DFT results

Cd2Be2S3Se [Pmm2, #25] by HSE06 hybrid DFT → calculated minimum direct band gap 2.791 eV
Ba2CaO3 [C2/c, #15], +3.6% shear strain between [001] and [010] by HSE06 hybrid DFT → calculated minimum direct band gap 4.530 eV
TiSi2C3 [P3m1], +0.5% biaxial strain in the (10-10) plane by HLE17 → calculated minimum direct band gap 1.354 eV
Mg4CdTe5 [R3m] by TM → calculated minimum direct band gap 2.000 eV
Cd2HgSe3 [Cc, #9], +1.5% biaxial strain in the (001) plane by HSE06 hybrid DFT → calculated minimum direct band gap 0.832 eV, strain energy per atom 3.304 meV/atom, avg. in-plane stress (+ = tension) 1.309 GPa
Al5PAs2Sb2 [R3m, #160] by HISS → calculated minimum direct band gap 1.655 eV
GePb2Si2C4Sn [P1, #1], +1% uniaxial strain along [001], other dimensions held by DD-PBE0 → calculated minimum direct band gap 0.886 eV
Mg2BeHgZn2Te6 [C2, #5] by DD-r²SCANH → calculated minimum direct band gap 2.391 eV
Hf3TiO8 [Immm, #71] by HSE06 hybrid DFT → calculated minimum direct band gap 4.265 eV
MgC2 [P42/mnm, #136], +1.6% biaxial strain in the (110) plane, other dimensions held by HSE06 hybrid DFT → calculated minimum direct band gap 4.134 eV
Fr2TlGaCl6 [Fm-3m, #225], on the lattice of Fr2TlInCl6 by AK13 → calculated minimum direct band gap 4.148 eV
LiScPb2O6 [R3] by DD-RSH-CAM+SOC → calculated minimum direct band gap 2.869 eV
Mg4ZnS5 [I-4m2, #119] by r²SCAN+rVV10 → calculated minimum direct band gap 3.620 eV
Rb4SSe [P4/mmm, #123], +0.5% biaxial strain in the (001) plane by r2SCAN meta-GGA → calculated minimum direct band gap 2.258 eV
Ba3TiSn2O9 [P-3m1, #164] by optB88-vdW → calculated minimum direct band gap 2.698 eV
ScAuO2 [R-3m], +1% biaxial strain in the (0001) plane by r2SCAN meta-GGA → calculated minimum direct band gap 2.348 eV
Sr2SSe [R3m, #160] by DD-r²SCANH → calculated minimum direct band gap 4.387 eV
CdHg2ZnS4 [I-42m, #121] by PBEsol0+SOC → calculated minimum direct band gap 1.989 eV
CaZrSi2O7 [C2] by r2SCAN meta-GGA → calculated minimum direct band gap 5.390 eV
NaGaAs [C2/m], +3.38% shear strain between [001] and [010] by HSE06 hybrid DFT → calculated minimum direct band gap 0.938 eV, strain energy per atom 1.145 meV/atom, shear stress 0.461 GPa
tetragonal ZrO2, +1% uniaxial strain along [100] by HSE12 → calculated minimum direct band gap 6.255 eV [experiment: ZrO2 (tetragonal, P42/nmc): smallest direct gap = 5.87 eV (film, nanostructure, 5 nm layers in Al2O3 nanolaminate, Al2O3 absorption subtracted, optical transmission and reflection)]
SnSiO4 [I-4, #82], -3.6% uniaxial strain along [100] by DFT (PBEsol) → calculated minimum direct band gap 3.535 eV
BeHgZn2S4 [R3m, #160] by HSE06 hybrid DFT → calculated minimum direct band gap 2.033 eV
GaAlBP3 [P3m1, #156] by B1WC → calculated minimum direct band gap 2.087 eV
MgCd2ZnO4 [R3m, #160], +5.4% shear strain between [0001] and [11-20] by HSE06 hybrid DFT → calculated minimum direct band gap 1.526 eV, strain energy per atom 2.599 meV/atom, shear stress 1.103 GPa
InHfF5 [Imm2], on the lattice of InTiF5 by r²SCAN+SOC → calculated minimum direct band gap 3.791 eV
CsBr2 [C2/m, #12], on the lattice of FrBr2 by HSE06 hybrid DFT → calculated minimum direct band gap 3.315 eV
TlSbTeO6 [P312, #149], +2% biaxial strain in the (0001) plane by HSE06 hybrid DFT → calculated minimum direct band gap 2.668 eV
BeAg2SnS4 [I-4, #82] by r2SCAN meta-GGA → calculated minimum direct band gap 1.411 eV
Sr2CaPbTe4 [P2/m, #10] by HSE06 hybrid DFT → calculated minimum direct band gap 2.806 eV, mh* (harmonic average over directions) 0.916 m_e, shear modulus (VRH average) 22.64 GPa, E_Hill 56.50 GPa, Poisson's ratio νH in the Hill approximation 0.248, polycrystalline longitudinal sound velocity 3.526 km/s
KRhS2 [R-3m, #166] by HSE06 hybrid DFT → calculated minimum direct band gap 2.334 eV
NaLiAu2Pb2Te4 [P2, #3], -3% uniaxial strain along [100], other dimensions held by HSE06 hybrid DFT → calculated minimum direct band gap 1.948 eV, strain energy per atom 4.038 meV/atom, stress along the uniaxial loading direction (positive for tension) -1.401 GPa